At the HSE06+D3 level, Li4MnTe3 (P-3m1) shows a theoretical least direct gap of 2.33 eV, a density of 4.24 g/cm³ and an energy above competing phases of 50 meV/atom.

According to DFT-r2SCAN, CuIn2Si2N5 (C2) has a volume of 13 Å³/atom.

At the DFT-r2SCAN level, Mg4Mn3Ga3Ge2 (P-6m2) shows a net moment of 0.0 μB/atom.

According to DFT-r2SCAN, ZnFe2S4 (I-42m) has a volume of 20 Å³/atom.